First-principles data

HSE06 gives Br substituting for I (next to 2 Mg and 1 Sr) in a sheet of SrMg2I6 (1 in 18) a calculated width of the largest electronic gap close to E_F of 4.584 eV and a calculated energy gap between occupied and unoccupied states of 4.584 eV.
r2SCAN predicts that the strontium yttrium oxide SrYO₄ (space group C2/m) has a near-Fermi-level density of states (DOS, window half-width ≈ 0.4 eV) of 0.747 states/eV per atom and a highest zone-center phonon frequency of the computed cell of 1034 cm-1.